Simulation summary

[SCAN+rVV10] Ba2P (space group No. 64): near-Fermi-level density of states (DOS, window half-width ≈ 0.4 eV) = 0.536 states/eV per atom
[r2SCAN+D3(BJ)-ATM] InCu7 (space group No. 225), neutral indium vacancy (V_{In}), 32-atom simulation cell: near-Fermi-level density of states (DOS, window half-width ≈ 0.4 eV) = 0.283 states/eV per atom
[HSE] ZnCa3O (space group No. 166), nitrogen on the oxygen site (N_{O}), 1/7 substitution: near-Fermi-level density of states (DOS, window half-width ≈ 0.4 eV) = 0.414 states/eV per atom
[BEEF-vdW] Ru3Ir2Cu2Al3 (space group P-1), neutral Ru-on-Ir antisite, 30-atom cell: near-Fermi-level density of states (DOS, window half-width ≈ 0.4 eV) = 0.934 states/eV per atom
[SOGGA] Zn2Sr3Ba (space group No. 12): near-Fermi-level density of states (DOS, window half-width ≈ 0.4 eV) = 1.220 states/eV per atom
[r2SCAN+SOC] SnPt2Sc (space group No. 194), gallium on the tin site (Ga_{Sn}), 1/8 substitution: near-Fermi-level density of states (DOS, window half-width ≈ 0.4 eV) = 0.418 states/eV per atom
[HSE] WTaSe4 (space group No. 51), neutral selenium vacancy (V_{Se}) (next to 2 Ta and 1 W), 24-atom simulation cell (remark: doubtful: the average over energy may be far from the value at the Fermi level itself, and can even change the other way): near-Fermi-level density of states (DOS, window half-width ≈ 0.4 eV) = 0.157 states/eV per atom
[WC] In7Sc3 (space group No. 2), hafnium on the scandium site (Hf_{Sc}) (next to 10 In and 2 Sc), 1/9 substitution: near-Fermi-level density of states (DOS, window half-width ≈ 0.4 eV) = 0.518 states/eV per atom
[HSE] TaNbCo (space group Fmmm), Zn substituting for Co, 1 in 12: near-Fermi-level density of states (DOS, window half-width ≈ 0.4 eV) = 0.665 states/eV per atom
[r2SCAN+SOC] AlAg6Mg5 (space group No. 12), tin on the magnesium site (Sn_{Mg}) (site 3 of 3), 1/10 substitution: near-Fermi-level density of states (DOS, window half-width ≈ 0.4 eV) = 0.242 states/eV per atom
[BEEF-vdW] ZnAu3Y4 (space group No. 123), neutral gold on the zinc site (Au_{Zn}), 32-atom simulation cell: near-Fermi-level density of states (DOS, window half-width ≈ 0.4 eV) = 0.782 states/eV per atom
[r²SCAN] Sc6YSe7S (space group No. 25), distant dopant pair: near-Fermi-level density of states (DOS, window half-width ≈ 0.4 eV) = 0.433 states/eV per atom, defect–defect interaction energy (negative if attractive) = 0.244 eV